First-principles data

CaAuZn₂Ge in I4mm by r²SCAN+SOC → formation enthalpy -0.5 eV atom⁻¹
SrFe2Sb2 in P-3m1 by DFT-PBEsol → formation enthalpy -0.1 eV atom⁻¹
ZnAl2SnP4 in I-42m by DFT-HSE06 → formation enthalpy -0.5 eV atom⁻¹
Li5Ga4 in P-3m1 by DFT-PBEsol → formation enthalpy -0.4 eV atom⁻¹
ZrZn₂ in P6₃/mmc by DFT-r2SCAN → formation enthalpy -0.3 eV atom⁻¹ [lab value: ZrZn2 (Fd-3m): formation enthalpy -148 kJ/mol (298 K)]
Al₄BNP₄ in R3m by DFT-HSE06 → formation enthalpy -0.5 eV atom⁻¹
Ta₃Si₂ in P4/mbm by DFT-HSE06 → formation enthalpy -0.7 eV atom⁻¹
MgLaCoAl₂ in P4/mmm by DFT-PBEsol → formation enthalpy -0.3 eV atom⁻¹
LaCuTe in P4/nmm by DFT-r2SCAN → formation enthalpy -0.8 eV atom⁻¹
NiCo₄Pd in P2/m by DFT-r2SCAN → formation enthalpy 0.0 eV atom⁻¹
Co4GaAlSn2 in Pmmm by DFT-PBEsol → formation enthalpy -0.2 eV atom⁻¹
CaAuCuGe₂ in I4̄m2 by LAK → formation enthalpy -0.3 eV atom⁻¹
BaMgAs₂ in P6̄m2 by DFT (LDA) → formation enthalpy -0.7 eV atom⁻¹
Pb₄Hg₂Se₄TeS in Cm by DFT-r2SCAN → formation enthalpy -0.4 eV atom⁻¹
Y4CuZn2Al in R-3m by BEEF-vdW (remark: doubtful: it includes the strain energy of another functional's geometry) → formation enthalpy -0.4 eV atom⁻¹
TaPt in Cmcm by BEEF-vdW → formation enthalpy -0.5 eV atom⁻¹